Computed values

r2SCAN meta-GGA predicts that HfPt4Cu3 [I4/mmm] has an interband contribution to ε2 at 0.5 eV of 54, an interband contribution to ε2 at 0.75 eV of 76, an interband contribution to ε2 at 1 eV of 47, an interband contribution to ε2 at 1.25 eV of 30, an interband contribution to ε2 at 1.5 eV of 23 and an interband contribution to ε2 at 2 eV of 22.
r2SCAN meta-GGA predicts that MnNi5 [P-62m, #189] has an interband contribution to ε2 at 0.5 eV of 77, an interband contribution to ε2 at 0.75 eV of 40, an interband contribution to ε2 at 1 eV of 41, an interband contribution to ε2 at 1.25 eV of 36, an interband contribution to ε2 at 1.5 eV of 31 and an interband contribution to ε2 at 2 eV of 21.
r2SCAN meta-GGA predicts that HfZr12In3 [P4/mmm] has an interband contribution to ε2 at 0.5 eV of 85, an interband contribution to ε2 at 0.75 eV of 69, an interband contribution to ε2 at 1 eV of 50, an interband contribution to ε2 at 1.25 eV of 42, an interband contribution to ε2 at 1.5 eV of 30 and an interband contribution to ε2 at 2 eV of 22.
r2SCAN meta-GGA gives LaGa2 [P6/mmm, #191] an interband contribution to ε2 at 0.5 eV of 5.5, an interband contribution to ε2 at 0.75 eV of 8.4, an interband contribution to ε2 at 1 eV of 13, an interband contribution to ε2 at 1.25 eV of 17, an interband contribution to ε2 at 1.5 eV of 33 and an interband contribution to ε2 at 2 eV of 13.
r2SCAN meta-GGA gives Nb2V2W3 [C2/m] an interband contribution to ε2 at 0.5 eV of 100, an interband contribution to ε2 at 0.75 eV of 62, an interband contribution to ε2 at 1 eV of 37, an interband contribution to ε2 at 1.25 eV of 29, an interband contribution to ε2 at 1.5 eV of 28 and an interband contribution to ε2 at 2 eV of 24.
r2SCAN meta-GGA predicts that Y6PtAs2S3 [C2/m, #12] has an interband contribution to ε2 at 0.5 eV of 46, an interband contribution to ε2 at 0.75 eV of 32, an interband contribution to ε2 at 1 eV of 20, an interband contribution to ε2 at 1.25 eV of 12, an interband contribution to ε2 at 1.5 eV of 8.1 and an interband contribution to ε2 at 2 eV of 4.8.
r2SCAN meta-GGA predicts that YIrSn [P-62m, #189] has an interband contribution to ε2 at 3 eV of 17 and an interband contribution to ε2 at 5 eV of 11.
r2SCAN meta-GGA predicts that ordered BaIn0.5Ga1.5Ge2 [P-4m2, #115] has an interband contribution to ε2 at 3 eV of 20 and an interband contribution to ε2 at 5 eV of 6.2.
r2SCAN meta-GGA gives MgAu2Ge [P21/m, #11] an interband contribution to ε2 at 0.5 eV of 57, an interband contribution to ε2 at 0.75 eV of 56, an interband contribution to ε2 at 1 eV of 50, an interband contribution to ε2 at 1.25 eV of 30, an interband contribution to ε2 at 1.5 eV of 29 and an interband contribution to ε2 at 2 eV of 29.
r2SCAN meta-GGA gives LaSbO [I4/mmm, #139] an interband contribution to ε2 at 0.5 eV of 5.1, an interband contribution to ε2 at 0.75 eV of 5.8, an interband contribution to ε2 at 1 eV of 13, an interband contribution to ε2 at 1.25 eV of 6.7, an interband contribution to ε2 at 1.5 eV of 3.0 and an interband contribution to ε2 at 2 eV of 1.4.
r2SCAN meta-GGA predicts that YMgCu2 [Amm2] has an interband contribution to ε2 at 3 eV of 9.2 and an interband contribution to ε2 at 5 eV of 5.0.
r2SCAN meta-GGA gives SrAl2Sn2 [I4/mmm, #139] an interband contribution to ε2 at 3 eV of 26 and an interband contribution to ε2 at 5 eV of 4.3.